Calculated properties

ordered Cd0.2Hg0.6Mg0.2Se (space group #21) was studied in HSE06, where its mean atomic volume equals 29 Å3/atom.
Within GW (G0W0@PBE), C4H6Cl10Si4 (space group #2) is found to have a computed E_gap of 7.5 eV.
Within PBEsol, CdMg2S2Se (space group #160) is found to have an enthalpy of formation of -1.1 eV/atom.
Within r²SCAN, CdGa2HfO6 (space group #187) is found to have a density of electronic states g(E) within roughly 0.2 eV on either side of the Fermi level of 0.098 states/eV per atom.